Computed values

1. β-Si3N4(0001) with 6.0 NH2 and 6.0 NH per nm², etch step (*N)2(*NH)SiF + HF(g) + HF(g) → (*N)(*NH)SiF2 + *NH + HF(g) (HF breaking the Si-N back bond (to *N), with a second HF as the proton's relay), 1.50 nm² cell: rev-vdW-DF2//r2SCAN+rVV10 (remark: r2SCAN+rVV10 missed its lab check on barriers; a barrierless path may exist; a higher saddle may lie on the way; the saddle covers only part of the step) E_a from the adsorbed state 1.71 eV, E_TS relative to the separated reactants 0.08 eV, reverse activation energy from the adsorbed products 0.15 eV
2. α-cristobalite SiO₂(101) at a hydroxyl coverage of 4.9 nm⁻² (one OH per silanol Si), reaction O-Ta(OEt)4* + H2O → O-Ta(OH)(OEt)3* + EtOH (co-reactant's ligand exchange; following O-H* + Ta(OEt)5 → O-Ta(OEt)4* + EtOH; the grafted Ta is bonded to one O and one OH of the surface), slab area 1.63 nm² per cell: HSE06-D3(BJ)//r2SCAN+rVV10 (remark: r2SCAN+rVV10 missed its lab check on barriers) activation energy E_a measured from the adsorbed state 0.28 eV, energy of the transition state with respect to the infinitely separated reactants -0.53 eV, reverse activation energy relative to the adsorbed products 0.06 eV
3. clean (111) surface of germanium in its 2×2 adatom reconstruction, reaction SiH3Cl(g) → SiH3* + Cl* (dissociative adsorption; SiH3 goes to the Ge rest atom and Cl to the Ge adatom) at an adatom and the nearest rest atom (bare Ge and bare Ge), periodic surface cell, 1.66 nm²: r2SCAN+rVV10 (remark: this method missed its lab check on barriers) E_a from the adsorbed state 0.34 eV, TS energy vs. separated reactants 0.00 eV, backward reaction barrier 1.02 eV, overall reaction barrier, maximum energy rise from any state to a subsequent state 0.34 eV
4. Si(100)-(2×1), with one H on each dimer atom, reaction Si-H* + SiH2(NHtBu)2 → Si-SiH2(NHtBu)* + tBuNH2 (ligand exchange on a hydrogen-ended surface), 1.18 nm² cell: r2SCAN+rVV10 (remark: not checked against measurements; a lower path may exist; crowded by its periodic images; the saddle may be that of another motion) activation energy E_a measured from the adsorbed state 1.27 eV, energy of the transition state with respect to the infinitely separated reactants 0.70 eV, reverse activation energy from an intermediate 0.83 eV, overall energy barrier including desorption (largest rise from any state to a subsequent one) 1.27 eV